Calculated properties

NiCu9 (P-6m2), +2% uniaxial strain along [11-20] | GGA-PBEsol | V/N: 11.3 A^3/atom
WRuIr2 (Pmm2), +2% uniaxial strain along [001] | GGA-PBE | V/N: 14.7 A^3/atom
intermetallic CoCu2Al (Cmmm) | GGA-PBE | V/N: 12.3 A^3/atom
Ge2IrNi3Si2 (I4mm) | CHGNet 0.3.0 (machine-learned potential) | V/N: 13.1 A^3/atom